DFT results

HSE12s run on Ni8SnAs2 (space group P-1) finished: computed band gap = 0.00 eV
BLYP run on tetragonal Mg2Y3Ag (space group P4/mmm), (110) facet, film 7.8 angstroms in thickness finished: computed band gap = 0.00 eV
HSE06 run on SrPd3CuAg (space group P63/mmc) finished: computed band gap = 0.00 eV
WC run on rhombohedral Ta2Mo3 (space group R-3m) finished: computed band gap = 0.00 eV
r2SCAN run on Ag2Cu7 (space group I4/mmm), (110) surface, 3.9 Å film finished: computed band gap = 0.00 eV
HSE12 run on KNa2P, (110) film, about 8 Å thick (on the ordered crystal's own axes), with In for the outermost Na finished: computed band gap = 0.00 eV
r2SCAN0 run on trigonal Li6SnSi2F18 (space group P3) finished: computed band gap = 10.03 eV
HSE06 run on monoclinic Hg2Mg2BeSe3Te2 (space group Cm) finished: computed band gap = 1.33 eV
HSE06 run on orthorhombic CoPSe (space group Pbca), (001) facet, film 11.1 angstroms in thickness finished: computed band gap = 1.14 eV
PBEsol run on tetragonal Na2GaAlO4 (space group I-4) finished: computed band gap = 3.45 eV
HSE06 run on rhombohedral Li2RuBr6 (space group R-3) finished: computed band gap = 0.00 eV
rev-vdW-DF2 run on monoclinic W2SiN (space group P2) finished: computed band gap = 0.00 eV